{"compound": "wurtzite GaN", "space_group": "P63mc", "system": "Fe on Ga's site next to interstitial N, charge +1, spin 5/2, about C1 symmetry, nucleus: Ga with 4 N at 1.89 to 2.09 Å, 3.48 Å from the atom with the most spin", "method": "HSE06", "remark": "a state with opposed spins is lower; not HSE06's ground state; the isotropic part lacks core polarization", "principal ⁶⁹Ga hyperfine value (smallest in size) [MHz]": 7.34, "principal ⁶⁹Ga hyperfine value (middle in size) [MHz]": 7.95, "principal ⁶⁹Ga hyperfine value (largest in size) [MHz]": 16.3}